{"compound": "orthorhombic Nd₃Cu₄Ge₄ (114) surface", "space_group": "#71", "method": "r2SCAN meta-GGA", "work function φ [eV]": 3.75}
{"compound": "trigonal CaZn₂As₂", "space_group": "#164", "method": "r²SCAN+rVV10", "formation energy from the elements [eV atom⁻¹]": -0.80}